Computed values

[r2SCAN] CaPd4Au3 [Pmma, no. 51]: OH adsorption energy minus OOH adsorption energy with the r2SCAN meta-GGA functional = -3.41 eV